First-principles data

Compound & Functional & Remark & Thermochemical threshold at 0 K [eV] \\
\hline
gas-phase dissociative ionization e⁻ + GaF3(OMe2) → GaF3⁺ + Me2O + 2 e⁻ & B2GP-PLYP-D3(BJ)//ωB97X-D3(BJ) & not checked against measurements & 15.41 \\